Simulation summary

WSi2 in I4/mmm, interstitial P, under 1 bar of P2, if no compound forms by r2SCAN+rVV10 on rescaled r2SCAN geometries (remark: not checked against measurements) -> log₁₀ ceq (dissolved P atoms per host atom, T = 100 °C) -79.7, log₁₀ ceq (dissolved P atoms per host atom, T = 400 °C) -46.2, log₁₀ ceq (dissolved P atoms per host atom, T = 800 °C) -30.6